First-principles data

At the r²SCAN level, the V(O)–Zr(Ga) center in β-Ga2O3 (remark: Zr_Ga–v_O(+3) is lower with its parts further apart) shows an E_b for Zr(Ga) (q = +1) + V(O) (q = +2) ⇌ (Zr(Ga)-V(O)) (q = +3) (positive means attraction) of -0.99 eV.